{"formula": "Zr2PdBi3", "sg": "P-4m2", "xc": "HSE06 hybrid DFT", "average DOS within approximately ±0.2 eV of the Fermi level [states/eV per atom]": 0.445}
{"formula": "Zn2Al", "sg": "C2/m", "case": "on the lattice of Au2Al", "xc": "r2SCAN meta-GGA", "average DOS within approximately ±0.2 eV of the Fermi level [states/eV per atom]": 0.332}
{"formula": "ZrCu₂Ni₂Ga", "sg": "Imm2", "case": "+1% isotropic strain within the (001) plane", "xc": "r2SCAN meta-GGA", "average DOS within approximately ±0.2 eV of the Fermi level [states/eV per atom]": 0.698, "E_strain [meV per atom]": 1.528, "average of the two in-plane principal stresses (tension taken as positive) [GPa]": 1.866}
{"formula": "Rh3In", "sg": "I4/mmm", "xc": "r2SCAN+rVV10", "average DOS within approximately ±0.2 eV of the Fermi level [states/eV per atom]": 0.952, "mean carrier speed at the Fermi energy [10⁵ m/s]": 2.019}
{"formula": "CaLaPd", "sg": "Cmcm", "xc": "vdW-DF-cx", "average DOS within approximately ±0.2 eV of the Fermi level [states/eV per atom]": 0.897}
{"formula": "SrRhGe3", "sg": "I4mm", "case": "at 10 GPa", "xc": "HSE06 hybrid DFT", "average DOS within approximately ±0.2 eV of the Fermi level [states/eV per atom]": 0.261}
{"formula": "Cu₃Si", "sg": "P4/mmm", "xc": "r2SCAN meta-GGA", "average DOS within approximately ±0.2 eV of the Fermi level [states/eV per atom]": 0.243, "mean carrier speed at the Fermi energy [10⁵ m/s]": 8.934, "polarization-averaged intraband plasma energy [eV]": 7.447, "ωp (basal plane) [eV]": 7.745, "Drude plasma energy ħω_p along the c axis [eV]": 6.810, "direction-averaged resistivity scaling figure of merit (ρ0λ) [10⁻¹⁶ Ω m²]": 9.412}
{"formula": "Ti₃Ir₂CuGa₂Al", "sg": "Amm2", "xc": "SOGGA11", "average DOS within approximately ±0.2 eV of the Fermi level [states/eV per atom]": 0.476}
{"formula": "YNi4Si", "sg": "Cmmm", "case": "on the lattice of YNi4Al", "xc": "HSE06 hybrid DFT", "average DOS within approximately ±0.2 eV of the Fermi level [states/eV per atom]": 0.432}
{"formula": "NiCuAl", "sg": "Imma", "xc": "DFT (PBEsol)", "average DOS within approximately ±0.2 eV of the Fermi level [states/eV per atom]": 0.483, "polycrystalline shear modulus in the Voigt-Reuss-Hill approximation [GPa]": 69.80, "Young's modulus (Voigt–Reuss–Hill average) [GPa]": 181.2, "Poisson's ratio νH in the Hill approximation": 0.298, "polycrystalline P-wave velocity [km s⁻¹]": 6.014, "polycrystalline transverse sound velocity [km s⁻¹]": 3.227}
{"formula": "Ti6Ga2C", "sg": "Fm-3m", "xc": "DFT (PBEsol)", "average DOS within approximately ±0.2 eV of the Fermi level [states/eV per atom]": 1.230, "degree of spin polarisation around EF [%]": -23.65, "polycrystalline shear modulus in the Voigt-Reuss-Hill approximation [GPa]": 36.56, "Young's modulus (Voigt–Reuss–Hill average) [GPa]": 100.9, "maximum local spin moment [μ_B]": 0.176, "Poisson's ratio νH in the Hill approximation": 0.380}
{"formula": "Pt₃Ge₂", "sg": "P3̄m1", "case": "lattice parameters set to Rh₃Ge₂ values", "xc": "HSE06 hybrid DFT", "average DOS within approximately ±0.2 eV of the Fermi level [states/eV per atom]": 0.467}
{"formula": "V₂MoAu", "sg": "P4/mmm", "case": "lattice parameters set to Ti₂MoAu values", "xc": "vdW-DF-cx", "average DOS within approximately ±0.2 eV of the Fermi level [states/eV per atom]": 1.216, "mean carrier speed at the Fermi energy [10⁵ m/s]": 2.457}
{"formula": "ZrRh₂Li", "sg": "P4/mmm", "xc": "r2SCAN meta-GGA", "average DOS within approximately ±0.2 eV of the Fermi level [states/eV per atom]": 0.434, "mean carrier speed at the Fermi energy [10⁵ m/s]": 5.332}
{"formula": "Sc₃ZrAs₂", "sg": "P4̄m2", "case": "lattice parameters set to Sc₃ZrSb₂ values", "xc": "MS2", "average DOS within approximately ±0.2 eV of the Fermi level [states/eV per atom]": 0.802}
{"formula": "CaLa₂Ga", "sg": "P4mm", "xc": "HISS", "average DOS within approximately ±0.2 eV of the Fermi level [states/eV per atom]": 0.590, "mean carrier speed at the Fermi energy [10⁵ m/s]": 2.925}
{"formula": "ZrTe₄", "sg": "P4/mcc", "case": "lattice parameters set to TiTe₄ values", "xc": "BEEF-vdW", "average DOS within approximately ±0.2 eV of the Fermi level [states/eV per atom]": 0.307}
{"formula": "La₂Sb", "sg": "P4/nmm", "xc": "r2SCAN+SOC", "average DOS within approximately ±0.2 eV of the Fermi level [states/eV per atom]": 1.011}
{"formula": "Sc₄SbTe₄", "sg": "C2/m", "case": "-1% axial strain in the [001] direction", "xc": "r2SCAN meta-GGA", "average DOS within approximately ±0.2 eV of the Fermi level [states/eV per atom]": 0.346, "E_strain [meV per atom]": 0.555, "longitudinal stress in uniaxial tension (+) or compression (−) [GPa]": -0.657}
{"formula": "MgAgSb", "sg": "P63mc", "xc": "MGGAC", "average DOS within approximately ±0.2 eV of the Fermi level [states/eV per atom]": 0.083}
{"formula": "SrNiAu2", "sg": "R3m", "xc": "rev-vdW-DF2+SOC", "average DOS within approximately ±0.2 eV of the Fermi level [states/eV per atom]": 0.552}
{"formula": "VTa₂N₃", "sg": "R32", "xc": "MS-PBEl", "average DOS within approximately ±0.2 eV of the Fermi level [states/eV per atom]": 0.047}
{"formula": "Ta₃Ti₅", "sg": "P4/mmm", "xc": "AM05", "remark": "doubtful: it relaxed to a cell whose proportions differ from the given one's by over 8%", "average DOS within approximately ±0.2 eV of the Fermi level [states/eV per atom]": 1.953}
{"formula": "Au₃SF₂", "sg": "Immm", "case": "+2.4% axial strain in the [100] direction", "xc": "DFT-LDA", "average DOS within approximately ±0.2 eV of the Fermi level [states/eV per atom]": 0.256}
{"formula": "V₄MoAl", "sg": "P4/mmm", "case": "at a pressure of 4 GPa", "xc": "HISS", "average DOS within approximately ±0.2 eV of the Fermi level [states/eV per atom]": 0.527}
{"formula": "SrPd₂Pt₂Ag", "sg": "Imm2", "xc": "r2SCAN meta-GGA", "average DOS within approximately ±0.2 eV of the Fermi level [states/eV per atom]": 0.555}
{"formula": "Hf2CO", "sg": "I41/amd", "xc": "LAK", "average DOS within approximately ±0.2 eV of the Fermi level [states/eV per atom]": 0.290}
{"formula": "Pt2Zn2Si", "sg": "P-3m1", "xc": "BLYP", "remark": "doubtful: it relaxed to a cell whose proportions differ from the given one's by over 8%", "average DOS within approximately ±0.2 eV of the Fermi level [states/eV per atom]": 0.323}
{"formula": "YAu2Si2", "sg": "I4/mmm", "xc": "HSE06 hybrid DFT", "average DOS within approximately ±0.2 eV of the Fermi level [states/eV per atom]": 0.180}
{"formula": "In2GaNAs2", "sg": "Imm2", "xc": "DFT (PBEsol)", "average DOS within approximately ±0.2 eV of the Fermi level [states/eV per atom]": 0.113, "polycrystalline shear modulus in the Voigt-Reuss-Hill approximation [GPa]": 33.35, "Young's modulus (Voigt–Reuss–Hill average) [GPa]": 87.08, "Poisson's ratio νH in the Hill approximation": 0.305, "hardness (Vickers, empirical estimate) [GPa]": 5.036, "polycrystalline P-wave velocity [km s⁻¹]": 4.452}
{"formula": "SrAl₄", "sg": "I4/mmm", "xc": "DFT (PBEsol)", "remark": "doubtful", "average DOS within approximately ±0.2 eV of the Fermi level [states/eV per atom]": 0.404}
{"formula": "Sc₄As₃S", "sg": "Cmmm", "xc": "r2SCAN+rVV10", "average DOS within approximately ±0.2 eV of the Fermi level [states/eV per atom]": 0.228}